Calculated properties

* Ti6Sn2C [Fm-3m]: r²SCAN modulus of rigidity 56 GPa, Young's modulus E 148 GPa